Computed values

harmonic transition-state theory on r²SCAN+rVV10//rev-vdW-DF2 gives BH2OC(CH3)(CHC(CH3)(O))* → BH2* + acac* on Mo(111) (acac: acetylacetonate) (remark: the same calculation in rev-vdW-DF2 missed its lab check on barriers) a log10 of the forward rate constant in s⁻¹ (200 °C) of 9.0, a log10 of the forward rate constant in s⁻¹ (300 °C) of 9.6, a log10 of the forward rate constant in s⁻¹ (400 °C) of 10.1, a log10 of the backward rate constant in s⁻¹ (300 °C, per site at unit coverages) of 1.9 and a log10 of the reaction probability per collision from the gas (300 °C) of 0.0.
harmonic transition-state theory on rev-vdW-DF2 gives the reaction of adsorbed H2O with adsorbed Cl to give adsorbed HCl and adsorbed OH on Ni-terminated δ-Ni2Si(100), indexed with b < a < c (remark: this method missed its lab check on barriers; a lower minimum lies just before the saddle) a log10 of the forward rate constant in s⁻¹ (200 °C, per site at unit coverages) of 5.3, a log10 of the forward rate constant in s⁻¹ (300 °C, per site at unit coverages) of 6.7 and a log10 of the forward rate constant in s⁻¹ (400 °C, per site at unit coverages) of 7.4.
harmonic transition-state theory on rev-vdW-DF2 gives the reaction SiI3* → SiI2* + I* on Ru/Si-terminated CsCl-type RuSi(110) (remark: this method missed its lab check on barriers) a log10 of the forward rate constant in s⁻¹ (200 °C) of 11.3, a log10 of the forward rate constant in s⁻¹ (300 °C) of 11.6, a log10 of the forward rate constant in s⁻¹ (400 °C) of 11.8 and a log10 of the backward rate constant in s⁻¹ (300 °C, per site at unit coverages) of 11.2.
harmonic transition-state theory on r²SCAN+rVV10//rev-vdW-DF2 gives IrF5* → IrF4* + F* on Ir(211) (remark: the same calculation in rev-vdW-DF2 missed its lab check on barriers) a log10 of the forward rate constant in s⁻¹ (200 °C) of 10.6, a log10 of the forward rate constant in s⁻¹ (300 °C) of 11.0, a log10 of the forward rate constant in s⁻¹ (400 °C) of 11.3 and a log10 of the backward rate constant in s⁻¹ (300 °C, per site at unit coverages) of 5.3.
harmonic transition-state theory on RPBE//rev-vdW-DF2 predicts that the dissociation of adsorbed SiCl2I2 into adsorbed SiClI2 and Cl on Si/Ti-terminated C54 TiSi2(131) (a < b < c setting) (remark: an adsorbate has partly split; it probably has a faster way to split) has a log10 of the forward rate constant in s⁻¹ (200 °C) of 12.5, a log10 of the forward rate constant in s⁻¹ (300 °C) of 12.6 and a log10 of the forward rate constant in s⁻¹ (400 °C) of 12.6.
harmonic transition-state theory on RPBE//rev-vdW-DF2 predicts that CH3C(CH3)CH3* → CH3C(CH2)CH3* + H* on Ru(0001) (remark: the saddle is mainly another motion than the bond's breaking) has a log10 of the forward rate constant in s⁻¹ (200 °C) of 9.1, a log10 of the forward rate constant in s⁻¹ (300 °C) of 9.8, a log10 of the forward rate constant in s⁻¹ (400 °C) of 10.3 and a log10 of the backward rate constant in s⁻¹ (300 °C, per site at unit coverages) of 3.1.
harmonic transition-state theory on r²SCAN+rVV10//rev-vdW-DF2 gives CH2OH* → CHOH* + H* on W(110) (remark: the same calculation in rev-vdW-DF2 missed its lab check on barriers) a log10 of the forward rate constant in s⁻¹ (200 °C) of 8.3, a log10 of the forward rate constant in s⁻¹ (300 °C) of 9.1, a log10 of the forward rate constant in s⁻¹ (400 °C) of 9.7 and a log10 of the backward rate constant in s⁻¹ (300 °C, per site at unit coverages) of 4.2.
harmonic transition-state theory on r²SCAN+rVV10//rev-vdW-DF2 gives the reaction Ru(chd)(CO)* → Ru(chd)* + CO* on Al-terminated RuAl(100) (chd: 1,3-cyclohexadiene) (remark: the same calculation in rev-vdW-DF2 missed its lab check on barriers; the saddle has no imaginary mode on a rigid slab) a log10 of the forward rate constant in s⁻¹ (200 °C) of -6.3, a log10 of the forward rate constant in s⁻¹ (300 °C) of -3.1, a log10 of the forward rate constant in s⁻¹ (400 °C) of -0.8 and a log10 of the backward rate constant in s⁻¹ (300 °C, per site at unit coverages) of 7.2.
harmonic transition-state theory on r²SCAN+rVV10//rev-vdW-DF2 predicts that the reaction H2O* + Cl* → HCl* + OH* on Rh(211) (remark: the same calculation in rev-vdW-DF2 missed its lab check on barriers; freeing the products takes more than this barrier; the slab's lower magnetic state isn't used; a reactant or product has no intact minimum) has a log10 of the forward rate constant in s⁻¹ (200 °C, per site at unit coverages) of -0.8, a log10 of the forward rate constant in s⁻¹ (300 °C, per site at unit coverages) of 1.3 and a log10 of the forward rate constant in s⁻¹ (400 °C, per site at unit coverages) of 2.9.
harmonic transition-state theory on r²SCAN+rVV10//rev-vdW-DF2 predicts that the elementary step C2H6* → 2CH3* on Al3Sc(111) (Al/Sc-terminated) (remark: the same calculation in rev-vdW-DF2 missed its lab check on barriers) has a log10 of the forward rate constant in s⁻¹ (200 °C) of -13.1, a log10 of the forward rate constant in s⁻¹ (300 °C) of -8.5, a log10 of the forward rate constant in s⁻¹ (400 °C) of -5.2, a log10 of the backward rate constant in s⁻¹ (300 °C, per site at unit coverages) of -7.7 and a log10 of the reaction probability per collision from the gas (300 °C) of -20.3.
harmonic transition-state theory on rev-vdW-DF2 predicts that SiH3Cl* → SiH2Cl* + H* on Cu(111) (remark: this method missed its lab check on barriers) has a log10 of the forward rate constant in s⁻¹ (200 °C) of 13.0, a log10 of the forward rate constant in s⁻¹ (300 °C) of 13.1, a log10 of the forward rate constant in s⁻¹ (400 °C) of 13.1, a log10 of the backward rate constant in s⁻¹ (300 °C, per site at unit coverages) of 9.2 and a log10 of the reaction probability per collision from the gas (300 °C) of -0.2.
harmonic transition-state theory on RPBE//rev-vdW-DF2 gives the reaction H2* + I* → HI* + H* on Si-terminated TiSi(210) (axes b < c < a) a log10 of the forward rate constant in s⁻¹ (200 °C, per site at unit coverages) of -0.4, a log10 of the forward rate constant in s⁻¹ (300 °C, per site at unit coverages) of 1.9, a log10 of the forward rate constant in s⁻¹ (400 °C, per site at unit coverages) of 3.5 and a log10 of the backward rate constant in s⁻¹ (300 °C, per site at unit coverages) of 9.8.
harmonic transition-state theory on RPBE//rev-vdW-DF2 gives the elementary step CH3CH2CC* → CH3CHCC* + H* at the Co/Si-terminated (110) surface of CoSi2 a log10 of the forward rate constant in s⁻¹ (200 °C) of 1.9, a log10 of the forward rate constant in s⁻¹ (300 °C) of 3.7, a log10 of the forward rate constant in s⁻¹ (400 °C) of 5.0 and a log10 of the backward rate constant in s⁻¹ (300 °C, per site at unit coverages) of 8.3.
harmonic transition-state theory on r²SCAN+rVV10//rev-vdW-DF2 gives the PH3* → PH2* + H* step on the Si-terminated RhSi(011) slab (MnP prototype, axes b < a < c) (remark: the same calculation in rev-vdW-DF2 missed its lab check on barriers; the barrier may be too low, as DFT didn't follow the whole path) a log10 of the forward rate constant in s⁻¹ (200 °C) of 9.0, a log10 of the forward rate constant in s⁻¹ (300 °C) of 9.6, a log10 of the forward rate constant in s⁻¹ (400 °C) of 10.1, a log10 of the backward rate constant in s⁻¹ (300 °C, per site at unit coverages) of 6.5 and a log10 of the reaction probability per collision from the gas (300 °C) of 0.0.
harmonic transition-state theory on rev-vdW-DF2 gives the reaction CH3C* → CH2C* + H* on Al-terminated Al3Ta(110) (remark: this method missed its lab check on barriers) a log10 of the forward rate constant in s⁻¹ (200 °C) of 1.5, a log10 of the forward rate constant in s⁻¹ (300 °C) of 3.4, a log10 of the forward rate constant in s⁻¹ (400 °C) of 4.8 and a log10 of the backward rate constant in s⁻¹ (300 °C, per site at unit coverages) of 7.3.
harmonic transition-state theory on r²SCAN+rVV10//rev-vdW-DF2 predicts that surface decomposition of SiH3Cl* to SiH3* + Cl* on the Si termination of tetragonal-phase MoSi2(112) (remark: the same calculation in rev-vdW-DF2 missed its lab check on barriers) has a log10 of the forward rate constant in s⁻¹ (200 °C) of 7.2, a log10 of the forward rate constant in s⁻¹ (300 °C) of 7.9, a log10 of the forward rate constant in s⁻¹ (400 °C) of 8.4, a log10 of the backward rate constant in s⁻¹ (300 °C, per site at unit coverages) of -3.5 and a log10 of the reaction probability per collision from the gas (300 °C) of -4.3.
harmonic transition-state theory on r²SCAN+rVV10//rev-vdW-DF2 predicts that the reaction Ti(N(CH3)2)2* + H* → Ti(N(CH3)2)* + HN(CH3)2* on N/Ti-terminated TiN(100) (remark: the same calculation in rev-vdW-DF2 missed its lab check on barriers; the saddle is only one stage's, and another may be higher; DFT didn't follow the whole path) has a log10 of the forward rate constant in s⁻¹ (200 °C, per site at unit coverages) of -7.3, a log10 of the forward rate constant in s⁻¹ (300 °C, per site at unit coverages) of -3.6, a log10 of the forward rate constant in s⁻¹ (400 °C, per site at unit coverages) of -1.1 and a log10 of the backward rate constant in s⁻¹ (300 °C, per site at unit coverages) of 7.9.
harmonic transition-state theory on RPBE//rev-vdW-DF2 predicts that the reaction SiH3SiH2* → SiH3* + SiH2* on Si-terminated TaSi2(10-12) (remark: only an estimate, as no saddle converged) has a log10 of the forward rate constant in s⁻¹ (200 °C) of 10.2, a log10 of the forward rate constant in s⁻¹ (300 °C) of 10.6, a log10 of the forward rate constant in s⁻¹ (400 °C) of 10.9 and a log10 of the backward rate constant in s⁻¹ (300 °C, per site at unit coverages) of 8.2.
harmonic transition-state theory on RPBE//rev-vdW-DF2 predicts that the reaction CH3Cl* → CH3* + Cl* on Co(0001) (remark: the reactant is unbound in this method, so this means little) has a log10 of the forward rate constant in s⁻¹ (200 °C) of 8.6, a log10 of the forward rate constant in s⁻¹ (300 °C) of 9.5 and a log10 of the forward rate constant in s⁻¹ (400 °C) of 10.2.
harmonic transition-state theory on r²SCAN+rVV10//rev-vdW-DF2 predicts that the reaction Al(CH3CH(CH3)O)(N(CH3)2)* → Al(N(CH3)2)* + CH3CH(CH3)O* on Al-terminated Al3Ti(110) (remark: the same calculation in rev-vdW-DF2 missed its lab check on barriers) has a log10 of the forward rate constant in s⁻¹ (200 °C) of 1.0, a log10 of the forward rate constant in s⁻¹ (300 °C) of 3.1, a log10 of the forward rate constant in s⁻¹ (400 °C) of 4.5 and a log10 of the backward rate constant in s⁻¹ (300 °C, per site at unit coverages) of 9.2.
harmonic transition-state theory on RPBE//rev-vdW-DF2 gives the reaction AlCpI2* → AlI2* + (Cp)* on Al/Ir-terminated IrAl(110) (remark: further bonds break past the saddle) a log10 of the forward rate constant in s⁻¹ (200 °C) of 5.9, a log10 of the forward rate constant in s⁻¹ (300 °C) of 7.2, a log10 of the forward rate constant in s⁻¹ (400 °C) of 8.1, a log10 of the backward rate constant in s⁻¹ (300 °C, per site at unit coverages) of 6.2 and a log10 of the reaction probability per collision from the gas (300 °C) of 0.0.
harmonic transition-state theory on rev-vdW-DF2 predicts that the reaction SiF2* → SiF* + F* on Si-terminated Mo3Si(110) (remark: this method missed its lab check on barriers) has a log10 of the forward rate constant in s⁻¹ (200 °C) of 6.0, a log10 of the forward rate constant in s⁻¹ (300 °C) of 7.0, a log10 of the forward rate constant in s⁻¹ (400 °C) of 7.8, a log10 of the backward rate constant in s⁻¹ (300 °C, per site at unit coverages) of 8.4 and a log10 of the reaction probability per collision from the gas (300 °C) of 0.0.
harmonic transition-state theory on r²SCAN+rVV10//rev-vdW-DF2 predicts that cyclo[CH2CH2CH2CH2CH2]* + * → cyclo[CH2CH2CH2CH2CH]* + H* on RhAl(110) (Al/Rh-terminated) (remark: the same calculation in rev-vdW-DF2 missed its lab check on barriers) has a log10 of the forward rate constant in s⁻¹ (200 °C) of 4.4, a log10 of the forward rate constant in s⁻¹ (300 °C) of 5.9, a log10 of the forward rate constant in s⁻¹ (400 °C) of 6.9, a log10 of the backward rate constant in s⁻¹ (300 °C, per site at unit coverages) of 9.0 and a log10 of the reaction probability per collision from the gas (300 °C) of -4.4.
harmonic transition-state theory on RPBE//rev-vdW-DF2 predicts that the CH3N(C)CH2CHNC* fragmentation step giving CH3N(C)CH2CH* + CN* on a CoAl(110) slab with an Al/Co mixed termination has a log10 of the forward rate constant in s⁻¹ (200 °C) of 2.7, a log10 of the forward rate constant in s⁻¹ (300 °C) of 4.5 and a log10 of the forward rate constant in s⁻¹ (400 °C) of 5.8.